Computed values

Ta2VW5 (I4/mmm, No. 139) by r²SCAN -> ε″ (interband, 0.5 eV) 47, ε″ (interband, 0.75 eV) 30, ε″ (interband, 1 eV) 26, ε″ (interband, 1.25 eV) 27, ε″ (interband, 1.5 eV) 27, ε″ (interband, 2 eV) 22
ZnCr2TiO6 (R3) by r²SCAN+U -> mh* (ab plane) 7.0 m₀, hole effective mass along [001] 4.0 m₀
Cs2NaLuAs2 (Ibam, No. 72) by r²SCAN+rVV10 -> hole effective mass along [001] 0.70 m₀, hole mass along the a-axis 1.1 m₀, effective mass of holes in the b direction 23 m₀
Ta8Nb2Au (C2/m, No. 12) by r²SCAN -> elastic modulus c46 1.6 GPa